DFT results

- La2ScAlS6 (space group #123): GGA-PBEsol m_e* 0.33 m_0
- Bi2OSCl2 (space group #115): rev-vdW-DF2 m_e* 0.28 m_0